Simulation summary

At the harmonic transition-state theory on rev-vdW-DF2 level, CH3C(O)CHC(CH2)O* decomposition to CH3CCHC(CH2)O* + O* over Co/Si-terminated CoSi(100) with 15.4 atoms/nm² of predeposited silicon (slab area 1.17 × 10⁻¹⁴ cm² per cell) (remark: this method missed its lab check on clean surfaces' barriers; the surface itself rearranges; an adsorbed state may be short-lived; the layer rearranges into a higher form than its reference, and a lower one may exist) shows a log10 of the forward rate constant in s⁻¹ (200 °C) of 9.1, a log10 of the forward rate constant in s⁻¹ (300 °C) of 9.8 and a log10 of the forward rate constant in s⁻¹ (400 °C) of 10.3.
At the harmonic transition-state theory on r2SCAN+rVV10//rev-vdW-DF2 level, the AlF(a) → Al(a) + F(a) dissociation step on the Rh(211) facet (remark: the same calculation in rev-vdW-DF2 missed its lab check on barriers; the slab's lower magnetic state isn't used) shows a log10 of the forward rate constant in s⁻¹ (200 °C) of -6.4, a log10 of the forward rate constant in s⁻¹ (300 °C) of -3.1, a log10 of the forward rate constant in s⁻¹ (400 °C) of -0.8, a log10 of the backward rate constant in s⁻¹ (300 °C, per site at unit coverages) of 8.1 and a log10 of the reaction probability per collision from the gas (300 °C) of 0.0.
At the harmonic transition-state theory on r2SCAN+rVV10//rev-vdW-DF2 level, the reaction Al(Cp)* → Al* + (Cp)* on Al-terminated γ-TiAl(110) (remark: the same calculation in rev-vdW-DF2 missed its lab check on barriers; the energy of spin polarization is rev-vdW-DF2's; the slab's lower magnetic state isn't used) shows a log10 of the forward rate constant in s⁻¹ (200 °C) of -0.6, a log10 of the forward rate constant in s⁻¹ (300 °C) of 1.8, a log10 of the forward rate constant in s⁻¹ (400 °C) of 3.4, a log10 of the backward rate constant in s⁻¹ (300 °C, per site at unit coverages) of 10.8 and a log10 of the reaction probability per collision from the gas (300 °C) of 0.0.
According to harmonic transition-state theory on RPBE//rev-vdW-DF2, the reaction Ti(N(CH3)2)2NCl* → Ti(N(CH3)2)2N* + Cl* on N/Ti-terminated TiN(100) has a log10 of the forward rate constant in s⁻¹ (200 °C) of 6.0, a log10 of the forward rate constant in s⁻¹ (300 °C) of 7.3, a log10 of the forward rate constant in s⁻¹ (400 °C) of 8.2 and a log10 of the backward rate constant in s⁻¹ (300 °C, per site at unit coverages) of 7.2.
At the harmonic transition-state theory on r2SCAN+rVV10//rev-vdW-DF2 level, *CH2CCH2 + *O → *CH2CCH + *OH on Ir(111) (remark: the same calculation in rev-vdW-DF2 missed its lab check on barriers) shows a log10 of the forward rate constant in s⁻¹ (200 °C, per site at unit coverages) of -1.5, a log10 of the forward rate constant in s⁻¹ (300 °C, per site at unit coverages) of 1.1, a log10 of the forward rate constant in s⁻¹ (400 °C, per site at unit coverages) of 2.9 and a log10 of the backward rate constant in s⁻¹ (300 °C, per site at unit coverages) of 1.8.
According to harmonic transition-state theory on optB88-vdW//rev-vdW-DF2, the SiI3CH3* → CH3* + SiI3* reaction on silicon-terminated PtSi(011) (axes b < a < c) (remark: the same calculation in rev-vdW-DF2 missed its lab check on barriers; only an estimate, as no saddle converged; further bonds break past the saddle) has a log10 of the forward rate constant in s⁻¹ (200 °C) of -2.2, a log10 of the forward rate constant in s⁻¹ (300 °C) of 0.5, a log10 of the forward rate constant in s⁻¹ (400 °C) of 2.4 and a log10 of the reaction probability per collision from the gas (300 °C) of -10.1.
At the harmonic transition-state theory on optB88-vdW//rev-vdW-DF2 level, the reaction Sc(CH3NC(CH3)NCH2)* → Sc* + CH3NC(CH3)NCH2* on Al/Sc-terminated Al3Sc(111) precovered with 12.1 N per nm² (slab area 1.16 × 10⁻¹⁴ cm² per cell) (remark: the same calculation in rev-vdW-DF2 missed its lab check on clean surfaces' barriers; the surface itself rearranges; the layer rearranges into a lower form than its reference; the layer has a lower arrangement that the search missed; counts from the reactant's rearranged layer; the top may be too high, as its layer is in a higher form than the reactant's; may include a further rebuilding of the surface; only an estimate, as no saddle converged) shows a log10 of the forward rate constant in s⁻¹ (200 °C) of -5.6, a log10 of the forward rate constant in s⁻¹ (300 °C) of -2.3 and a log10 of the forward rate constant in s⁻¹ (400 °C) of 0.0.
According to harmonic transition-state theory on r2SCAN+rVV10//rev-vdW-DF2, the reaction CoCp(CO)2* → CoCp(CO)* + CO* on Al/Co-terminated CoAl(110) (remark: the same calculation in rev-vdW-DF2 missed its lab check on barriers; the program warned about an electronic state; it probably has a faster way to split; the slab's lower magnetic state isn't used) has a log10 of the forward rate constant in s⁻¹ (200 °C) of 12.3, a log10 of the forward rate constant in s⁻¹ (300 °C) of 12.2, a log10 of the forward rate constant in s⁻¹ (400 °C) of 12.2, a log10 of the backward rate constant in s⁻¹ (300 °C, per site at unit coverages) of 3.5 and a log10 of the reaction probability per collision from the gas (300 °C) of 0.0.
At the harmonic transition-state theory on rev-vdW-DF2 level, AlH(CH3)2I* + TiI3* → Al(CH3)2I* + TiHI3* on Al3Ti(110) (Al termination) (remark: this method missed its lab check on barriers; a bond is so stretched that an adsorbate may be little more than its pieces; the saddle is only one stage's, and another may be higher; the barrier may be far too high, as the path may not begin at the reactant's lowest pose; DFT didn't follow the whole path) shows a log10 of the forward rate constant in s⁻¹ (200 °C, per site at unit coverages) of 6.3, a log10 of the forward rate constant in s⁻¹ (300 °C, per site at unit coverages) of 7.4 and a log10 of the forward rate constant in s⁻¹ (400 °C, per site at unit coverages) of 8.1.
At the harmonic transition-state theory on optB88-vdW//rev-vdW-DF2 level, the reaction cyclo[C(CHCH3)CHCHCHCH]* → cyclo[C(CH)CHCHCHCH]* + CH3* on Ni-terminated δ-Ni2Si(100) (axes b < a < c) (remark: the same calculation in rev-vdW-DF2 missed its lab check on barriers) shows a log10 of the forward rate constant in s⁻¹ (200 °C) of -3.3, a log10 of the forward rate constant in s⁻¹ (300 °C) of -0.4, a log10 of the forward rate constant in s⁻¹ (400 °C) of 1.6, a log10 of the backward rate constant in s⁻¹ (300 °C, per site at unit coverages) of 6.0 and a log10 of the reaction probability per collision from the gas (300 °C) of 0.0.
According to harmonic transition-state theory on rev-vdW-DF2, the cleavage of the N,N'-dimethylacetamidinate ligand from AlH(Me-amd) adsorbed on Ru(0001) (both fragments remaining adsorbed) (Me-amd: N,N'-dimethylacetamidinate) (remark: this method missed its lab check on barriers) has a log10 of the forward rate constant in s⁻¹ (200 °C) of 4.5, a log10 of the forward rate constant in s⁻¹ (300 °C) of 5.5, a log10 of the forward rate constant in s⁻¹ (400 °C) of 6.2 and a log10 of the backward rate constant in s⁻¹ (300 °C, per site at unit coverages) of 9.5.
At the harmonic transition-state theory on rev-vdW-DF2 level, CH3C(CH3)NH(a) → CH3C(CH3)N(a) + H(a) on the W(110) facet (remark: this method missed its lab check on barriers) shows a log10 of the forward rate constant in s⁻¹ (200 °C) of 8.2, a log10 of the forward rate constant in s⁻¹ (300 °C) of 9.1, a log10 of the forward rate constant in s⁻¹ (400 °C) of 9.8, a log10 of the backward rate constant in s⁻¹ (300 °C, per site at unit coverages) of -1.2 and a log10 of the reaction probability per collision from the gas (300 °C) of 0.0.
At the harmonic transition-state theory on optB88-vdW//rev-vdW-DF2 level, the surface reaction N2H4(ads) → 2 NH2(ads) on Mo(110) with CH2CHCH2 preadsorbed at a coverage of 2.7 nm⁻² (slab area 1.12 × 10⁻¹⁴ cm² per cell) (remark: the same calculation in rev-vdW-DF2 missed its lab check on clean surfaces' barriers) shows a log10 of the forward rate constant in s⁻¹ (200 °C) of 12.8, a log10 of the forward rate constant in s⁻¹ (300 °C) of 12.9, a log10 of the forward rate constant in s⁻¹ (400 °C) of 13.0 and a log10 of the backward rate constant in s⁻¹ (300 °C, per site at unit coverages) of -14.4.
According to harmonic transition-state theory on rev-vdW-DF2, dissociation of adsorbed CH3CH2CH into CH3CH2C* and H* on Si-terminated C54 TiSi2(111) (remark: this method missed its lab check on barriers) has a log10 of the forward rate constant in s⁻¹ (200 °C) of 8.0, a log10 of the forward rate constant in s⁻¹ (300 °C) of 8.9, a log10 of the forward rate constant in s⁻¹ (400 °C) of 9.5 and a log10 of the backward rate constant in s⁻¹ (300 °C, per site at unit coverages) of 8.6.
At the harmonic transition-state theory on optB88-vdW//rev-vdW-DF2 level, the reaction CH3C(C)(CH2)NH2* → CH3C(CH2)NH2* + C* on Co(0001) (remark: the same calculation in rev-vdW-DF2 missed its lab check on barriers) shows a log10 of the forward rate constant in s⁻¹ (200 °C) of 6.5, a log10 of the forward rate constant in s⁻¹ (300 °C) of 7.6, a log10 of the forward rate constant in s⁻¹ (400 °C) of 8.4 and a log10 of the backward rate constant in s⁻¹ (300 °C, per site at unit coverages) of 7.4.
According to harmonic transition-state theory on RPBE//rev-vdW-DF2, the reaction Al(CH2CHCH2)* → Al* + CH2CHCH2* on Al/Rh-terminated RhAl(110) has a log10 of the forward rate constant in s⁻¹ (200 °C) of -0.8, a log10 of the forward rate constant in s⁻¹ (300 °C) of 1.3, a log10 of the forward rate constant in s⁻¹ (400 °C) of 2.7 and a log10 of the backward rate constant in s⁻¹ (300 °C, per site at unit coverages) of 6.3.